First-principles data

## Sn2Ga2In3 [C2/m]
LDA (VWN) results
density of states within about 0.2 eV of the Fermi level: 0.427 states/eV per atom

## ordered Sn0.3125Ge0.4375Si0.25 [P3m1], aluminum dopant on a tin site (Al_Sn) (next to 3 Si and 1 Sn), 1/15 substitution
MS-B86bl results
remark: doubtful: it includes the strain energy of another functional's geometry
substitution energy: -0.28 eV

## Pb2CdTe3 [Immm], neutral Cd vacancy, 30-atom cell, from the pure elements
SevenNet-l3i5 (machine-learned potential) results
formation energy: 0.81 eV

## NiPt7 [Fm-3m], neutral boron interstitial (B_i), periodic cell with 32 atoms
HISS results
remark: doubtful: the cells may be in different spin or electronic states, so their differences needn't come from the stated change
density of states within about 0.4 eV of the Fermi level: 0.485 states/eV per atom
spin polarisation near the Fermi level: -32.73 %
net spin moment of the cell: 15.93 μB
largest spin moment on one atom: 1.501 μB

## NiPt8 [I4/mmm]
PET-OMat-S (machine-learned potential) results
lowest optical phonon at the zone centre (negative if imaginary): 82.07 cm⁻¹

## Sn2TiS4Te2 [C2/m]
rMS-RPBEl results
density of states within about 0.4 eV of the Fermi level: 0.197 states/eV per atom

## As2S2Se [P2_1/c], 2D form, 2 ML
rMGGAC results
electron affinity: 3.65 eV

## Ge7C5 [Cm], aluminum dopant on a germanium site (Al_Ge) (site 5 of 7), 1/21 substitution
DFT (LDA) results
remark: doubtful: it includes the strain energy of another functional's geometry
substitution energy: -0.74 eV